{"formula": "Mo(CH2CHCH2)Cp(CO)2 adsorbed on Mo(110) precovered with 4.6 O per nm²", "case": "1.75 nm² cell", "xc": "r2SCAN+rVV10//rev-vdW-DF2", "remark": "the same calculation in rev-vdW-DF2 missed its lab check on clean surfaces; it may split as it lands", "change in adsorption energy relative to the clean surface (positive = weaker binding) [eV]": 0.34}
{"formula": "Ru(chd)(CO)3 adsorbed on Ru(10-15) precovered with 5.9 NH per nm²", "case": "1.69 nm² cell, chd: 1,3-cyclohexadiene", "xc": "RPBE//rev-vdW-DF2", "remark": "the same calculation in rev-vdW-DF2 missed its lab check on clean surfaces; the layer rearranges into a higher form than its reference, and a lower one may exist; an adsorbed state may be short-lived; it may split as it lands; the search may have missed a lower arrangement of the layer; it binds differently on the clean surface", "change in adsorption energy relative to the clean surface (positive = weaker binding) [eV]": 1.51}